Simulation summary

SrGaGe (strontium gallium germanide) (P6<sub>3</sub>/mmc), r2SCAN-relaxed structure | HSE06 hybrid DFT | ⟨v<sub>F</sub>⟩ 5.59 ×10⁵ m/s
NbO (niobium oxide) (Pm-3m), r2SCAN-relaxed structure | r2SCAN + spin-orbit coupling | ⟨v<sub>F</sub>⟩ 6.53 ×10⁵ m/s
LuPdGa2 (Cmcm), r2SCAN structure, axes a < c < b | GGA-PBEsol | ⟨v<sub>F</sub>⟩ 6.39 ×10⁵ m/s
YRh<sub>2</sub>B<sub>2</sub>C (I4/mmm), r2SCAN-relaxed structure | LAK | ⟨v<sub>F</sub>⟩ 6.10 ×10⁵ m/s
LaCu<sub>2</sub>Si<sub>2</sub> (lanthanum copper silicide) (I4/mmm), r2SCAN-relaxed structure | r2SCAN + spin-orbit coupling | ⟨v<sub>F</sub>⟩ 7.82 ×10⁵ m/s
intermetallic La<sub>7</sub>Pd<sub>3</sub> (P6<sub>3</sub>mc), r2SCAN-relaxed structure | r2SCAN + spin-orbit coupling | ⟨v<sub>F</sub>⟩ 2.01 ×10⁵ m/s
Pt2NiGe (Fmmm), r2SCAN structure, axes a < b < c | r2SCAN meta-GGA | ⟨v<sub>F</sub>⟩ 2.85 ×10⁵ m/s
hexagonal TaB<sub>2</sub>, r2SCAN-relaxed structure | r2SCAN + spin-orbit coupling | ⟨v<sub>F</sub>⟩ 9.96 ×10⁵ m/s
SrPd3O4 (Pm-3n), r2SCAN structure | r2SCAN meta-GGA (remark: it has a gap, or nearly one, in some functional, so may be no metal) | ⟨v<sub>F</sub>⟩ 2.08 ×10⁵ m/s
intermetallic CaPtIn<sub>2</sub> (Cmcm), r2SCAN-relaxed structure, a < c < b | r2SCAN + spin-orbit coupling | ⟨v<sub>F</sub>⟩ 7.11 ×10⁵ m/s
Pt5Se4 (P21/c), r2SCAN structure, axes b < a < c | r2SCAN meta-GGA | ⟨v<sub>F</sub>⟩ 5.51 ×10⁵ m/s
Ir2ZnB2 (I4/mmm), r2SCAN structure | GGA-PBEsol | ⟨v<sub>F</sub>⟩ 6.04 ×10⁵ m/s
C36 Laves phase TiCr<sub>2</sub>, r2SCAN-relaxed structure | HSE06 hybrid DFT | ⟨v<sub>F</sub>⟩ 4.68 ×10⁵ m/s
hexagonal Nb<sub>5</sub>Ge<sub>3</sub>, r2SCAN-relaxed structure | r2SCAN + spin-orbit coupling | ⟨v<sub>F</sub>⟩ 2.42 ×10⁵ m/s
NiSb<sub>2</sub> (nickel antimonide) (Pnnm), r²SCAN geometry, c < a < b setting | r2SCAN + spin-orbit coupling | ⟨v<sub>F</sub>⟩ 6.78 ×10⁵ m/s
KNb4O5F (P4/mmm), r2SCAN structure | LAK | ⟨v<sub>F</sub>⟩ 4.99 ×10⁵ m/s
RbTe<sub>2</sub>O<sub>6</sub> (Fd-3m), r2SCAN-relaxed structure | GGA-PBEsol | ⟨v<sub>F</sub>⟩ 5.68 ×10⁵ m/s
Bi<sub>2</sub>PdO<sub>4</sub> (bismuth palladium oxide) (I4cm), r2SCAN-relaxed structure | r2SCAN + spin-orbit coupling (remark: it has a gap, or nearly one, in some functional, so may be no metal) | ⟨v<sub>F</sub>⟩ 3.17 ×10⁵ m/s
intermetallic LiRh<sub>3</sub> (Imm2), r2SCAN-relaxed structure, a < c < b | HSE06 hybrid DFT | ⟨v<sub>F</sub>⟩ 7.51 ×10⁵ m/s
intermetallic ScPd<sub>2</sub>Ga (Fm-3m), r2SCAN-relaxed structure | GGA-PBEsol (remark: the lattice has imaginary phonons at 295 K in one or more functionals) | ⟨v<sub>F</sub>⟩ 6.47 ×10⁵ m/s
Ca<sub>3</sub>Ir<sub>4</sub>Si<sub>4</sub> (calcium iridium silicide) (I-43m), r2SCAN-relaxed structure | HSE06 hybrid DFT | ⟨v<sub>F</sub>⟩ 3.50 ×10⁵ m/s
intermetallic Pd<sub>2</sub>PbBi (Cm), r²SCAN geometry, c < a < b setting | r2SCAN + spin-orbit coupling | ⟨v<sub>F</sub>⟩ 5.93 ×10⁵ m/s
PtIn2 (Fm-3m), r2SCAN structure | HSE06 hybrid DFT | ⟨v<sub>F</sub>⟩ 13.8 ×10⁵ m/s
NbSiAs (P4/nmm), r2SCAN-relaxed structure | HSE06 hybrid DFT | ⟨v<sub>F</sub>⟩ 5.18 ×10⁵ m/s